Computed values

Task: estimate the RPBE//rev-vdW-DF2 result for the reaction Al(CH3)2Cl* + RuCl2(CO)3* → Al(CH3)2Cl2* + RuCl(CO)3* on Al-terminated RuAl(100) (remark: close to its periodic image, so may depend on the cell's size; no saddle, as the path falls straight to the products).
Answer: barrier along the proposed path, relative to the separately adsorbed reactants 0.45 eV

Task: estimate the r2SCAN+rVV10//rev-vdW-DF2 result for the reaction TiCl* + H* → Ti* + HCl* on Si/Ti-terminated C54-TiSi2(131) (axes a < b < c) (remark: the same calculation in rev-vdW-DF2 missed its lab check; freeing the products takes more than this barrier; no saddle, and the path may rise further; a reactant or product has no intact minimum).
Answer: barrier along the proposed path, relative to the separately adsorbed reactants 2.14 eV

Q: What does r2SCAN+rVV10//rev-vdW-DF2 give for the Langmuir–Hinshelwood step HCl* + O* → OH* + Cl* on Al-terminated Al3Ta(110) (remark: the same calculation in rev-vdW-DF2 missed its lab check; no saddle, as the path falls straight to the products; the top lies below the separated reactants or products)?
A: The barrier along the proposed path, relative to the separately adsorbed reactants is -0.20 eV.

Task: estimate the r2SCAN+rVV10//rev-vdW-DF2 result for IrCl(CO)3* + AlH3* → Ir(CO)3* + AlH3Cl* on Ir(111) (remark: the same calculation in rev-vdW-DF2 missed its lab check; a bond is so stretched that an adsorbate may be little more than its pieces; the barrier may be far too high, as the path may not begin at the reactant's lowest pose; no saddle, as the path falls straight to the products).
Answer: barrier along the proposed path, relative to the separately adsorbed reactants 0.78 eV

Task: estimate the optB88-vdW//rev-vdW-DF2 result for Zn(C2H5)2* + MoF5* → Zn(C2H5)2F* + MoF4* on Mo(110) (remark: the same calculation in rev-vdW-DF2 missed its lab check; no saddle, as the path falls straight to the products; the top lies below the separated reactants or products).
Answer: barrier along the proposed path, relative to the separately adsorbed reactants -0.09 eV

Task: estimate the optB88-vdW//rev-vdW-DF2 result for the RhCl(CO)2 + AlI3 → AlClI3 + Rh(CO)2 reaction with all species adsorbed on Al/Rh-terminated RhAl(110) (remark: the same calculation in rev-vdW-DF2 missed its lab check; close to its periodic image, so may depend on the cell's size; no saddle, as the path falls straight to the products).
Answer: barrier along the proposed path, relative to the separately adsorbed reactants 2.09 eV

Task: estimate the optB88-vdW//rev-vdW-DF2 result for Al(CH3)3* + WF6* → Al(CH3)3F* + WF5* on W(110) (remark: the same calculation in rev-vdW-DF2 missed its lab check; an adsorbed state has a lower form, perhaps behind a barrier; no saddle, as the path falls straight to the products; further bonds break past the saddle; the top lies below the separated reactants or products).
Answer: barrier along the proposed path, relative to the separately adsorbed reactants -0.66 eV

Q: What does r2SCAN+rVV10//rev-vdW-DF2 give for the reaction HBr* + O* → OH* + Br* on Mo/N-terminated β-Mo2N(001) (remark: the same calculation in rev-vdW-DF2 missed its lab check; no saddle, as the path falls straight to the products)?
A: The barrier along the proposed path, relative to the separately adsorbed reactants is 0.03 eV.

Task: estimate the RPBE//rev-vdW-DF2 result for the conversion of AlCl* + H* to Al* + HCl* over the ruthenium (0001) surface (remark: no saddle was found on the path; the top lies below the separated reactants or products).
Answer: barrier along the proposed path, relative to the separately adsorbed reactants 2.27 eV

Q: What does optB88-vdW//rev-vdW-DF2 give for the surface reaction Ti(CH3)Cl2* + AlH3Cl* → TiH(CH3)Cl2* + AlH2Cl* on the Al-terminated γ-TiAl(110) surface (remark: the same calculation in rev-vdW-DF2 missed its lab check; a bond is so stretched that an adsorbate may be little more than its pieces; no saddle, as the path falls straight to the products)?
A: The barrier along the proposed path, relative to the separately adsorbed reactants is 0.11 eV.

Task: estimate the r2SCAN+rVV10//rev-vdW-DF2 result for the reaction CuI* + Zn* → ZnI* + Cu* on Cu(111) (remark: the same calculation in rev-vdW-DF2 missed its lab check; no saddle, and the path may rise further; the top lies below the separated reactants or products).
Answer: barrier along the proposed path, relative to the separately adsorbed reactants 0.18 eV

Task: estimate the optB88-vdW//rev-vdW-DF2 result for the Langmuir–Hinshelwood step ScI* + H* → Sc* + HI* on the Al/Sc-terminated (111) face of Al3Sc (remark: the same calculation in rev-vdW-DF2 missed its lab check; no saddle, and the path may rise further; the top lies below the separated reactants or products).
Answer: barrier along the proposed path, relative to the separately adsorbed reactants 2.58 eV

Q: What does rev-vdW-DF2 give for the reaction CoCl* + H* → Co* + HCl* on Al/Co-terminated CoAl(110) (remark: this method missed its lab check; the program warned about an electronic state; no saddle was found on the path; the top lies below the separated reactants or products)?
A: The barrier along the proposed path, relative to the separately adsorbed reactants is 1.93 eV.

Q: What does RPBE//rev-vdW-DF2 give for the reaction TiI* + H* → Ti* + HI* on Si-terminated TiSi(210) (axes b < c < a) (remark: probably too high; no saddle, and the path may rise further)?
A: The barrier along the proposed path, relative to the separately adsorbed reactants is 2.23 eV.

Q: What does rev-vdW-DF2 give for the step in which adsorbed NH2 and adsorbed O react to give adsorbed NH and adsorbed OH on Ni/Si-terminated NiSi(111) (remark: this method missed its lab check; no saddle was found on the path)?
A: The barrier along the proposed path, relative to the separately adsorbed reactants is 0.61 eV.

Q: What does r2SCAN+rVV10//rev-vdW-DF2 give for the reaction HI* + F* → HF* + I* on Rh(111) (remark: the same calculation in rev-vdW-DF2 missed its lab check; no saddle, as the path falls straight to the products; the slab's lower magnetic state isn't used; the top lies below the separated reactants or products)?
A: The barrier along the proposed path, relative to the separately adsorbed reactants is -0.05 eV.

Task: estimate the optB88-vdW//rev-vdW-DF2 result for the reaction Ni(tmeda)Cl2* + Al(N(CH3)2)2* → Ni(tmeda)Cl* + Al(N(CH3)2)2Cl* on Al/Ni-terminated NiAl(110) (tmeda: tetramethylethylenediamine) (remark: the same calculation in rev-vdW-DF2 missed its lab check; no saddle was found on the path).
Answer: barrier along the proposed path, relative to the separately adsorbed reactants 0.21 eV